When Pd2Pt3Fe2 in C2/m, no. 12 is calculated with MACE-MPA-0 (machine-learned potential), the wavenumber of the lowest-lying optical phonon at the Brillouin zone centre (negative if imaginary) is 70.53 cm^-1.

We ran rVV10 on CH4N2O in P2_12_12, no. 18 and found that its wavenumber of the lowest-lying optical phonon at the Brillouin zone centre (negative if imaginary) is 96.80 cm^-1.

We ran DFT-PBEsol on SnSrS3 in Cmcm, no. 63 and found that its wavenumber of the lowest-lying optical phonon at the Brillouin zone centre (negative if imaginary) is 48.61 cm^-1.

When C2N2O6S2 in C2/c, no. 15 (at 1.5 gigapascals) is calculated with rVV10, the wavenumber of the lowest-lying optical phonon at the Brillouin zone centre (negative if imaginary) is 60.85 cm^-1.

When TiZr2Ge6 in C222, no. 21 is calculated with DFT-PBEsol, the wavenumber of the lowest-lying optical phonon at the Brillouin zone centre (negative if imaginary) is 95.87 cm^-1.

When ZrCrAs in Pnma is calculated with MACE-MPA-0 (machine-learned potential), the wavenumber of the lowest-lying optical phonon at the Brillouin zone centre (negative if imaginary) is 87.83 cm^-1.

We ran HSEsol on Co2NiGa in P4/mmm and found that its wavenumber of the lowest-lying optical phonon at the Brillouin zone centre (negative if imaginary) is 163.1 cm^-1.

When Re3P in I-4, no. 82 is calculated with DFT-r2SCAN, the wavenumber of the lowest-lying optical phonon at the Brillouin zone centre (negative if imaginary) is 35.41 cm^-1.

When VGaO4 in P2/c, no. 13 is calculated with PET-OMAD-S (machine-learned potential), the wavenumber of the lowest-lying optical phonon at the Brillouin zone centre (negative if imaginary) is 112.9 cm^-1.

When a 2D form of Bi2O2ClBr (+1% in-plane biaxial strain) is calculated with DFT (LDA), the wavenumber of the lowest-lying optical phonon at the Brillouin zone centre (negative if imaginary) is 61.38 cm^-1.

We ran MACE-MPA-0+D3(BJ) (machine-learned potential) on C10H10Br4 in P2_1/c, no. 14 (at 4 gigapascals) and found that its wavenumber of the lowest-lying optical phonon at the Brillouin zone centre (negative if imaginary) is 37.83 cm^-1.

We ran PET-MAD-S 1.6 (machine-learned potential) on TiMoCSi in R3m, no. 160 and found that its wavenumber of the lowest-lying optical phonon at the Brillouin zone centre (negative if imaginary) is 186.2 cm^-1.

We ran PET-OMat-S (machine-learned potential) on CrV4Ti in F-43m, no. 216 and found that its wavenumber of the lowest-lying optical phonon at the Brillouin zone centre (negative if imaginary) is 157.1 cm^-1.

When Co2Pd2GeSi in P4mm is calculated with DFT-PBEsol, the wavenumber of the lowest-lying optical phonon at the Brillouin zone centre (negative if imaginary) is -27.45 cm^-1.

We ran SevenNet-0 (machine-learned potential) on FeCo2B2 in P4/mbm, no. 127 and found that its wavenumber of the lowest-lying optical phonon at the Brillouin zone centre (negative if imaginary) is 87.24 cm^-1.

When CsClF6 in R-3m, no. 166 is calculated with DFT-PBEsol, the wavenumber of the lowest-lying optical phonon at the Brillouin zone centre (negative if imaginary) is 34.35 cm^-1, the onset energy of strong light absorption (abs. coeff. 10/μm) is 3.336 eV, the reflectance R at λ = 589 nm is 10.58 %, the refractive index at 589 nm is 1.964 and the absorption index k at 589 nm is 0.000.

We ran SevenNet-l3i5 (machine-learned potential) on CoNi2Ga in P4/mmm (-3% biaxial strain in the (001) plane, other dimensions held) and found that its wavenumber of the lowest-lying optical phonon at the Brillouin zone centre (negative if imaginary) is 163.3 cm^-1.

When BiZn4As2 in P1, no. 1 is calculated with PET-OMat-S (machine-learned potential), the wavenumber of the lowest-lying optical phonon at the Brillouin zone centre (negative if imaginary) is 19.26 cm^-1.

When ZnNaRbO2 in C2/c, no. 15 is calculated with MACE-MPA-0 (machine-learned potential), the wavenumber of the lowest-lying optical phonon at the Brillouin zone centre (negative if imaginary) is 53.49 cm^-1.

We ran vdW-DF3-opt1 on Cs2AgAuSe2 in P-6m2 and found that its wavenumber of the lowest-lying optical phonon at the Brillouin zone centre (negative if imaginary) is 37.94 cm^-1.

We ran SevenNet-l3i5+D3(BJ) (machine-learned potential) on Al2InSc2N5 in P-1, no. 2 and found that its wavenumber of the lowest-lying optical phonon at the Brillouin zone centre (negative if imaginary) is -122.9 cm^-1.

We ran SevenNet-l3i5 (machine-learned potential) on Ir5Ti in F-43m, no. 216 and found that its wavenumber of the lowest-lying optical phonon at the Brillouin zone centre (negative if imaginary) is -127.6 cm^-1.

When Pd5Pt2Fe2Mn in P4mm, no. 99 is calculated with PET-OMat-S (machine-learned potential), the wavenumber of the lowest-lying optical phonon at the Brillouin zone centre (negative if imaginary) is 42.50 cm^-1.

We ran PET-OMAD-S (machine-learned potential) on Zn2AuPdTi8 in I4/mmm, no. 139 and found that its wavenumber of the lowest-lying optical phonon at the Brillouin zone centre (negative if imaginary) is 41.93 cm^-1.